DFT results

[LAK on r2SCAN geometries] amorphous In-Ga-Zn oxide (In:Ga:Zn = 1:2:1), O vacancy (charge +1; the missing O was bonded to 2 Ga and 1 Zn; nearest metals Ga at 1.6 Å, Zn at 2.6 Å, Ga at 2.7 Å, Ga at 2.9 Å and Ga at 3.1 Å) (remark: not checked against measurements; a learned potential made the glass; this form is never the stable one in HSE06): In, Ga and H hyperfine-induced ESR width (SD of the full spectrum about its centre) = 131.6 mT, residual In, Ga and H hyperfine-induced ESR width without the dominant nucleus (SD of the full spectrum about its centre) = 8.3 mT, participation ratio P of the spin distribution (~170-atom cell, whole cell = 1) = 0.026
[HSE06 on r2SCAN geometries] amorphous InGaZnO4 (cooled at 270 K/ps), O vacancy holding one H (charge 0; as H on metal; the missing O was bonded to 2 In and 1 Zn; nearest metals In at 1.8 Å, In at 2.0 Å, In at 2.6 Å, Ga at 3.2 Å and Ga at 3.3 Å) (remark: not checked against measurements; a learned potential made the glass; this form is never the stable one in HSE06): In, Ga and H hyperfine-induced ESR width (SD of the full spectrum about its centre) = 454.4 mT, residual In, Ga and H hyperfine-induced ESR width without the dominant nucleus (SD of the full spectrum about its centre) = 56.7 mT, participation ratio P of the spin distribution (~170-atom cell, whole cell = 1) = 0.033
[LAK on r2SCAN geometries] a-InGaZnO (In:Ga:Zn = 2:1:2), interstitial H (charge 0; as H on metal; nearest metals Zn at 1.7 Å, In at 2.0 Å, Zn at 3.1 Å, In at 3.2 Å and Ga at 3.3 Å) (remark: not checked against measurements; a learned potential made the glass; the structure isn't a minimum in HSE06; this form is never the stable one in HSE06): In, Ga and H hyperfine-induced ESR width (SD of the full spectrum about its centre) = 20.8 mT, residual In, Ga and H hyperfine-induced ESR width without the dominant nucleus (SD of the full spectrum about its centre) = 17.4 mT, participation ratio P of the spin distribution (~160-atom cell, whole cell = 1) = 0.054
[DFT-r2SCAN] a-Ga-Zn-O (cation ratio Ga:Zn = 5:1), O vacancy holding two H (charge +1; as unbonded H and H on metal; the missing O was bonded to 3 Ga; nearest metals Ga at 1.7 Å, Ga at 2.1 Å, Ga at 2.5 Å, Ga at 3.0 Å and Ga at 3.4 Å) (remark: not checked against measurements; a learned potential made the glass; this form is never the stable one in HSE06): In, Ga and H hyperfine-induced ESR width (SD of the full spectrum about its centre) = 23.2 mT, residual In, Ga and H hyperfine-induced ESR width without the dominant nucleus (SD of the full spectrum about its centre) = 4.7 mT, participation ratio P of the spin distribution (~170-atom cell, whole cell = 1) = 0.018
[HSE06 on r2SCAN geometries] a-InGaZnO (In:Ga:Zn = 1:1:4), interstitial H (charge 0; as H on metal; nearest metals Zn at 1.7 Å, Zn at 2.0 Å, Zn at 3.0 Å, Zn at 3.2 Å and In at 3.3 Å) (remark: not checked against measurements; a learned potential made the glass; the structure isn't a minimum in HSE06; this form is never the stable one in HSE06): In, Ga and H hyperfine-induced ESR width (SD of the full spectrum about its centre) = 17.3 mT, residual In, Ga and H hyperfine-induced ESR width without the dominant nucleus (SD of the full spectrum about its centre) = 3.1 mT, participation ratio P of the spin distribution (~160-atom cell, whole cell = 1) = 0.036
[LAK on r2SCAN geometries] a-Ga-Zn-O (cation ratio Ga:Zn = 1:1), O vacancy (charge +1; the missing O was bonded to 3 Ga; nearest metals Ga at 1.9 Å, Ga at 2.3 Å, Zn at 2.8 Å, Ga at 3.0 Å and Zn at 3.4 Å) (remark: not checked against measurements; a learned potential made the glass; this form is never the stable one in HSE06): In, Ga and H hyperfine-induced ESR width (SD of the full spectrum about its centre) = 115.4 mT, residual In, Ga and H hyperfine-induced ESR width without the dominant nucleus (SD of the full spectrum about its centre) = 5.1 mT, participation ratio P of the spin distribution (~160-atom cell, whole cell = 1) = 0.027